Computed values

Mo(PF2) on the (110) surface of molybdenum by rev-vdW-DF2 (remark: some starts fell apart, so it may be short-lived) => shortest adsorbate-surface Mo-Mo bond length 2.44 Å, shortest interfacial P–Mo bond, adsorbate P to surface Mo 2.42 Å, Mo–P bond length in the adsorbate 2.47 Å, largest F-P bond length inside the adsorbate 1.66 Å
MoNI3 adsorbed on the Mo/N-terminated (001) surface of β-Mo2N by rev-vdW-DF2 (remark: the program warned about an electronic state; some starts fell apart, so it may be short-lived) => shortest adsorbate-surface Mo-Mo bond length 2.41 Å, shortest interfacial I–Mo bond, adsorbate I to surface Mo 2.88 Å, shortest interfacial N–Mo bond, adsorbate N to surface Mo 1.94 Å, largest Mo-I bond length inside the adsorbate 3.25 Å, Mo–N bond length in the adsorbate 1.81 Å
Mo(CH3NCH2)(N(CH3)2) adsorbed on Si-terminated Mo3Si(110) by rev-vdW-DF2 => shortest adsorbate-surface Mo-Mo bond length 2.36 Å, shortest interfacial Mo–Si bond, adsorbate Mo to surface Si 2.65 Å, shortest interfacial N–Si bond, adsorbate N to surface Si 1.87 Å, Mo–C bond length in the adsorbate 2.17 Å, largest Mo-N bond length inside the adsorbate 2.23 Å, largest C-N bond length inside the adsorbate 1.48 Å